We ran PBE+D3 on a neutral phosphorus-site vacancy in Al2PAs in R3m (28-atom cell) and found that its total spin moment m_s of the cell is 1 Bohr magnetons and its largest local spin magnetic moment μ_spin is 0.185 Bohr magnetons.

When a neutral Si vacancy in SnSiC2 in P-4m2 (32-atom cell) is calculated with r²SCAN, the total spin moment m_s of the cell is 4.003 Bohr magnetons and the largest local spin magnetic moment μ_spin is 0.406 Bohr magnetons.

When a neutral oxygen-site vacancy (next to 2 Ta) in Pb2AlTaO6 in P4/mmm (30-atom cell) is calculated with MS2, the total spin moment m_s of the cell is 0.041 Bohr magnetons and the largest local spin magnetic moment μ_spin is 0.003 Bohr magnetons.

We ran rSCAN on Cl substituting for Se in MnSe in R-3m (1 in 14) (remark: doubtful) and found that its total spin moment m_s of the cell is 0.002 Bohr magnetons and its largest local spin magnetic moment μ_spin is 4.259 Bohr magnetons.

When an iron-on-zirconium substitution in cubic BaZrO3 in Pm-3m (1 in 8) is calculated with r²SCAN+rVV10, the total spin moment m_s of the cell is 4 Bohr magnetons and the largest local spin magnetic moment μ_spin is 3.431 Bohr magnetons.

When a cadmium-on-indium substitution in 2H-InSe in P6_3/mmc (under -4.5% of biaxial strain in the (0001) plane, 1 in 16) is calculated with HSE03 (remark: doubtful), the total spin moment m_s of the cell is 0.500 Bohr magnetons and the largest local spin magnetic moment μ_spin is 0.035 Bohr magnetons.

We ran PBE+D3(BJ) on a neutral tungsten-site vacancy (site 2 of 2) in W3MoSe8 in P-6m2 (36-atom cell) (remark: doubtful) and found that its total spin moment m_s of the cell is 0.442 Bohr magnetons and its largest local spin magnetic moment μ_spin is 0.039 Bohr magnetons.

When a gallium-on-hafnium substitution (site 1 of 2) in HfSeS in P3m1 (1 in 8) is calculated with r²SCAN (remark: doubtful), the total spin moment m_s of the cell is 0.394 Bohr magnetons and the largest local spin magnetic moment μ_spin is 0.044 Bohr magnetons.

We ran GGA-PBEsol on P substituting for O (site 1 of 4) in ScAlTa2O8 in Imm2 (1 in 24) and found that its total spin moment m_s of the cell is 1 Bohr magnetons and its largest local spin magnetic moment μ_spin is 0.300 Bohr magnetons.

When a neutral silver-site vacancy in AgYO2 in P6_3/mmc (32-atom cell) is calculated with GGA-PBEsol, the total spin moment m_s of the cell is 0.990 Bohr magnetons and the largest local spin magnetic moment μ_spin is 0.082 Bohr magnetons.

We ran GGA-PBEsol on Nb substituting for Sn in SnSiO4 in P-421m (1 in 4) and found that its total spin moment m_s of the cell is 1 Bohr magnetons and its largest local spin magnetic moment μ_spin is 0.738 Bohr magnetons.

When a neutral gallium-site vacancy in GaAlO3 in R32 (40-atom cell) is calculated with r²SCAN, the total spin moment m_s of the cell is 3 Bohr magnetons and the largest local spin magnetic moment μ_spin is 0.467 Bohr magnetons.